First-principles data

crystal  case  theory  remark  result
(0001)-oriented wurtzite Zn0.67Mg0.33O between short-circuited titanium-terminated TiC(111) electrodes  8-cation-layer film, minority cations ordered in zigzag chains, rocksalt TiC electrodes strained to the film lattice, monodomain  r2SCAN+rVV10  not checked against measurements; the electrode is strained by up to 6.1%; an interface reacted; carriers spilled into the film in r2SCAN+rVV10, so barriers and fields reflect a pinned band edge, not the interface  out-of-plane zero-field polarization of the structure at the film center, relative to the layered hexagonal phase 85.8 μC cm⁻²; mid-film electric displacement 88.3 μC cm⁻²
wurtzite Al0.67Sc0.33N(0001) film sandwiched between two Pt(111) electrodes under short-circuit boundary conditions  8 cation planes thick, ordered alloy (minority cations in zigzag chains), epitaxially strained fcc Pt, ideally abrupt interfaces, single polar domain, Ta as the top electrode's first atomic plane, P up, toward the top interface  r2SCAN+rVV10  not checked against measurements; an electrode reconstructed  out-of-plane zero-field polarization of the structure at the film center, relative to the layered hexagonal phase 106.1 μC cm⁻²; mid-film electric displacement 105.9 μC cm⁻²; strain normal to the interface at the film's mid-thickness, taking bulk with the same in-plane lattice as zero 0.0 %
MFM capacitor at 0 V (ferroelectric: Pca21 Hf0.5Zr0.5O2 (111), both electrodes: Pt (111))  6 cation planes thick, ordered alloy, fcc Pt strained to fit the film, abrupt single-domain model, polarization counted from cubic fluorite, with Nb in place of all the outermost cations and 1/2 O added for each outermost cation at its top interface, polarized away from the top interface  r2SCAN+rVV10  not checked against measurements; an electrode reconstructed  P_⊥ (E = 0, mid-film structure, vs. cubic fluorite) 34.9 μC cm⁻²; mid-film electric displacement 36.5 μC cm⁻²; strain normal to the interface at the film's mid-thickness, taking bulk with the same in-plane lattice as zero 0.0 %